Simulation summary

r2SCAN+rVV10 run on P42/nmc-phase ZrO₂ with 3.12% Ca cation substitution, charge-compensated by vacancies on 1.56% of O sites, plus uncompensated vacancies on another 1.56% of O sites, unstressed, disorder represented by a single Zr₃₁CaO₆₂ quasirandom cell finished: average transverse effective charge Z*_T of Ca = 2.54 e, average transverse effective charge Z*_T of Zr = 5.37 e, average transverse effective charge Z*_T of O = -2.73 e